| Compound | System | Functional | Remark | Ir-C distance in the transition state (breaking bond) [Å] | Magnitude of the transition state's imaginary frequency (rigid slab) [cm-1] | Net Bader charge on the adsorbate in the transition state [e] | Zero-point correction to the forward barrier [eV] |
|---|---|---|---|---|---|---|---|
| reaction Ir(MeCp)(cod)* → Ir(cod)* + (MeCp)* on Ir(111) | cod: 1,5-cyclooctadiene | rev-vdW-DF2 | the saddle is mainly another motion than the bond's breaking | 2.15 | 45 | 0.35 | -0.04 |